First-principles data

Mg3NBi [Pm-3m] by LDA => volume per atom 16.7 Å3/atom
KCaBiI6 [P312], +0.8% biaxial strain in the (0001) plane by r²SCAN => volume per atom 47.1 Å3/atom